Compound, System, Theory, Remark, Result
"H-containing amorphous SiBCN (8 at.% H, simulated as Si28B24N54C8H10)", "reaction Si-N + HBr → Si-Br + H-N of one molecule with one Si-N bond, one typical site, r(Si–N) = 1.67 Å, CN of attacked Si = 3 N + 1 C, CN of leaving N = 3 Si, θ(Si–N–Si) = 124°, 140° from the reacting bond", PBE0-D3(BJ) on r²SCAN+rVV10 geometries, the same calculation in r2SCAN+rVV10 missed its lab check on reaction energies; the glass is a bond-switching model; other bonds change too; this glass's gap and easiest reactions may be those of defects; the attacked bond doesn't fully break, reaction energy relative to the gas-phase molecule and the pristine glass (negative = exothermic) 4.41 eV
amorphous-phase MgAl2O4, "reaction Al-O + HF → Al-F + H-O of one molecule with one Al-O bond, lowest located in a site search for this bond type", PBE0-D3(BJ) on r²SCAN+rVV10 geometries, the same calculation in r2SCAN+rVV10 missed its lab check on reaction energies; a learned potential made the glass; the search is unsure in glasses with a metal; the attacked bond doesn't fully break; includes a lasting rearrangement of the glass, reaction energy relative to the gas-phase molecule and the pristine glass (negative = exothermic) -2.06 eV
the reaction Al(C2H5)I* → Al(C2H5)* + I* on Al-terminated D023-ZrAl3(110), -, rev-vdW-DF2, this method puts whole depositions too far uphill, reaction energy with each species adsorbed separately -0.13 eV
"otherwise clean Si0.5Ge0.5(001)-2×1, strained to the lattice of Si (−2.0%)", "reaction BH2* → BH* + H* (decomposition of an adsorbed fragment; the group's H moves to a surface Si atom that is three or more bonds from its site, and its B atom bonds to a surface Si atom that is two bonds from its site) at the two atoms of one dimer (Si-BH2 and Si-H), 2.36 nm² cell", HSE06-D3(BJ)//r²SCAN+rVV10, "not checked against measurements; a state with two lone dangling bonds may have a lower, spin-polarized form; one random arrangement of the alloy; the surface rearranged as it relaxed", "reaction energy, E(products) − E(reactants) -0.29 eV"
"CH2C(C)CH2* → CH2C(C)CH* + H*, Al/Cu-terminated η2-CuAl(001), axes b < c < a", -, r²SCAN+rVV10//rev-vdW-DF2, not checked against measurements, reaction energy with each species adsorbed separately 1.38 eV
NH3* → NH2* + H* on Ru/Si-terminated CsCl-type RuSi(110) with 10.3 Si/nm² preadsorbed, surface cell area 0.97 nm², RPBE//rev-vdW-DF2, not checked against measurements, reaction energy with each species adsorbed separately -0.43 eV
the reaction cyclo[C(CHCH2)CHCHCHCH]* → cyclo[C(CHCH)CHCHCHCH]* + H* on Al-terminated Ni2Al3(10-11), -, rev-vdW-DF2, not checked against measurements, reaction energy with each species adsorbed separately 0.35 eV
HCOOH* → CHOH* + O* on EtCp-precovered Ir(111) (1.2 EtCp/nm²), surface cell area 1.61 nm², r²SCAN+rVV10//rev-vdW-DF2, not checked against measurements, reaction energy with each species adsorbed separately 0.16 eV